Computed values

Calculations on HfNb2Cr2N5 (R3m) with r2SCAN+rVV10 (remark: doubtful: the cells may differ in a second way, such as a distortion that only some of them made, so their differences needn't come from the stated change) yield a mean density of states in a window of roughly ±0.4 eV centred on EF of 0.374 states/eV per atom and a spin polarisation of the electronic states near the Fermi level of 12.85 %.
Calculations on a neutral Ca vacancy in CaLaY2Ru (P4/mmm) (30-atom cell) with HISS yield a mean density of states in a window of roughly ±0.4 eV centred on EF of 0.742 states/eV per atom.
Calculations on a substitutional Pd impurity at the Co site (PdCo) (next to 3 Co and 5 Ni) in Y2Co5Ni5 (Pmmm) (1 in 10) with DFT (PBEsol) yield a mean density of states in a window of roughly ±0.4 eV centred on EF of 1.237 states/eV per atom, a spin polarisation of the electronic states near the Fermi level of -50.90 %, a total spin moment per cell of 15.73 Bohr magnetons and a largest local magnetic moment (spin contribution) of 1.519 Bohr magnetons.
Calculations on a neutral Au-on-Zn antisite (AuZn) (site 3 of 3) in Ba2PdAu3Zn4 (P-4m2) (30-atom cell) with DFT (PBEsol) yield a mean density of states in a window of roughly ±0.4 eV centred on EF of 0.453 states/eV per atom.
With DFT (r2SCAN), we obtain for RhPdCuAl (F-43m) a mean density of states in a window of roughly ±0.4 eV centred on EF of 0.339 states/eV per atom.
With DFT (PBEsol), we obtain for a substitutional N impurity at the S site (NS) in Hf2CS (R3m) (11.1% N) a mean density of states in a window of roughly ±0.4 eV centred on EF of 0.153 states/eV per atom.
Calculations on tetragonal rutile VO2 with vdW-DF-cx yield a mean density of states in a window of roughly ±0.4 eV centred on EF of 0.546 states/eV per atom, a spin polarisation of the electronic states near the Fermi level of 77.88 % and a largest local magnetic moment (spin contribution) of 0.994 Bohr magnetons.
Calculations on Pd14ZnAs (Amm2) with r2SCAN+D3(BJ) yield a mean density of states in a window of roughly ±0.4 eV centred on EF of 1.004 states/eV per atom.
Calculations on BaPdGa6 (P4/mmm) with DFT (PBEsol) yield a mean density of states in a window of roughly ±0.4 eV centred on EF of 0.317 states/eV per atom.
With HSE06+D3(BJ), we obtain for TaMoS3Se (Pmc2_1) a mean density of states in a window of roughly ±0.4 eV centred on EF of 0.287 states/eV per atom.
With DFT (r2SCAN), we obtain for a neutral Al-site vacancy (VAl) (11-fold site) in NbCoAl5 (P4/mmm) (28-atom cell) a mean density of states in a window of roughly ±0.4 eV centred on EF of 0.407 states/eV per atom.
With optB88-vdW, we obtain for Ta8W (I4/mmm) a mean density of states in a window of roughly ±0.4 eV centred on EF of 1.218 states/eV per atom.
With hybrid DFT (HSE06), we obtain for a substitutional Zn impurity at the Al site (ZnAl) (8-fold site) in NbRh2Al3 (P4/mmm) (1 in 12) a mean density of states in a window of roughly ±0.4 eV centred on EF of 0.250 states/eV per atom.
With r2SCAN+rVV10, we obtain for Cr2Hf2WC5 (R-3m) a mean density of states in a window of roughly ±0.4 eV centred on EF of 0.304 states/eV per atom, a spin polarisation of the electronic states near the Fermi level of 36.99 % and a largest local magnetic moment (spin contribution) of 2.260 Bohr magnetons.
Calculations on a substitutional Hf impurity at the Ti site (HfTi) in TiRhCu4 (F-43m) (1 in 4) with WC yield a mean density of states in a window of roughly ±0.4 eV centred on EF of 0.633 states/eV per atom.
With DFT (PBEsol), we obtain for a neutral Si-site vacancy (VSi) (site 1 of 3) in ordered Sn0.4Ge0.3Si0.3 (Cm) (30-atom cell) a mean density of states in a window of roughly ±0.4 eV centred on EF of 0.250 states/eV per atom.
Calculations on Pd3B (Pnma) with AM05 yield a mean density of states in a window of roughly ±0.4 eV centred on EF of 0.401 states/eV per atom.
With v2-sregTM, we obtain for a substitutional In impurity at the Al site (InAl) (next to 6 Al and 8 Fe) in Fe2NiAl3 (P4/mmm) (1 in 12) a mean density of states in a window of roughly ±0.4 eV centred on EF of 0.738 states/eV per atom, a spin polarisation of the electronic states near the Fermi level of -37.25 %, a total spin moment per cell of 2.906 Bohr magnetons and a largest local magnetic moment (spin contribution) of 0.402 Bohr magnetons.
With optB86b-vdW, we obtain for Ni2CuSn (Pmmm) a mean density of states in a window of roughly ±0.4 eV centred on EF of 0.566 states/eV per atom.
With DFT (PBEsol), we obtain for Au substituting for Cu (4-fold site) in Ba2MgCu3Sb4 (C222) (1 in 9) a mean density of states in a window of roughly ±0.4 eV centred on EF of 0.169 states/eV per atom.
Calculations on Ag substituting for Au in Fe2RhAu (P4/mmm) (1 in 8) with hybrid DFT (HSE06) (remark: doubtful: the cells may be in different spin or electronic states, so their differences needn't come from the stated change) yield a mean density of states in a window of roughly ±0.4 eV centred on EF of 0.338 states/eV per atom, a spin polarisation of the electronic states near the Fermi level of -52.58 %, a total spin moment per cell of 60.99 Bohr magnetons and a largest local magnetic moment (spin contribution) of 3.575 Bohr magnetons.
Calculations on a substitutional Mn impurity at the Mg site (MnMg) in MgTiFe4 (F-43m) (1 in 4) with r2SCAN+rVV10 (remark: doubtful) yield a mean density of states in a window of roughly ±0.4 eV centred on EF of 0.739 states/eV per atom, a spin polarisation of the electronic states near the Fermi level of -42.58 %, a total spin moment per cell of 34.37 Bohr magnetons and a largest local magnetic moment (spin contribution) of 3.664 Bohr magnetons.
With DFT (PBEsol), we obtain for Ag4Si (Cc) a mean density of states in a window of roughly ±0.4 eV centred on EF of 0.146 states/eV per atom.
With GAM, we obtain for Ti2NbPt3 (Imma) a mean density of states in a window of roughly ±0.4 eV centred on EF of 0.909 states/eV per atom and a largest local magnetic moment (spin contribution) of 0.000 Bohr magnetons.